Compound; Symmetry; Functional; Remark; E_form [eV per atom]
InCrO3; Pnma; PBEsol; not the ground state; -1.76
Na4SrCS; P-6m2; optB88-vdW; doubtful: it includes the strain energy of another functional's geometry; -0.05
GaAlS3; #12; vdW-DF-C09; doubtful: it includes the strain energy of another functional's geometry; -1.03
CrPtTe4; #10; LDA; doubtful: it includes the strain energy of another functional's geometry; -0.17
AuBiCl4; #65; r2SCAN+D3(BJ); -; -0.74
ZrSiC2; #160; PBE; doubtful: it includes the strain energy of another functional's geometry; 0.00
RhCuAl2; P4/mmm; PBEsol; -; -0.66
Cs2Pb2Br5I; Cmmm; PET-OMat-S (machine-learned potential); -; -1.39